* Li2AgTlCl6 [R3, No. 146], Al replacing Tl (Al_Tl), 1 in every 4 substituted: HSE06 computed widest gap near the Fermi level 2.682 eV, computed gap between filled and empty levels 2.682 eV